Computed values

Boltzmann equation in r2SCAN+U gives Cu2Cd3(AsO4)4 (space group P1, triclinic) a wave-like tunneling fraction of the lattice thermal conductivity at 300 K from the Boltzmann transport equation with r2SCAN+U of 20.78 %, a r2SCAN+U Boltzmann-transport phonon thermal conductivity anisotropy factor (highest/lowest direction) at T = 300 K of 1.65, a lowest directional κL at 300 K (r2SCAN+U, phonon BTE) of 1.15 W/(m·K), an average frequency-normalised phonon broadening at 300 K from r2SCAN+U Boltzmann transport calculations of 2.97 % and a directionally averaged κL at 300 K (BTE, r2SCAN+U) of 1.49 W/(m·K).